Computed values

hydroxylated (010) surface of β-Ga2O3 with OH densities of 5.8 nm⁻² (terminal) and 5.8 nm⁻² (bridging), surface Ga atom (bonded to 4 O, and to 2 O of the adsorbate; 1.9 Å below the adsorbate-free surface's top heavy atom) beside the adsorbed product of the step OH* + CF3COOH → O2CCF3* + H2O, coverage 0.73 per nm²
functional: HSE06 ΔSCF on r²SCAN+rVV10 geometries
remark: its lab check passed, but had no case like this; its calibration, in a metal, may not carry over; the product may have lower forms
binding energy E_b of the gallium 2p3/2 level with respect to the vacuum level of the surface without adsorbates (calibrated to one measured line): 1122.93 eV